{"formula": "As4Cd2PbSn", "sg": "I-42m, No. 121", "xc": "r2SCAN+SOC", "N(E) within ~0.2 eV of EF [states/eV per atom]": 0.086}
{"formula": "MoTa2W", "sg": "Fm-3m, No. 225", "xc": "OFR2", "remark": "doubtful", "N(E) within ~0.2 eV of EF [states/eV per atom]": 0.723, "mean magnitude of the group velocity on the Fermi surface [10⁵ m/s]": 6.646}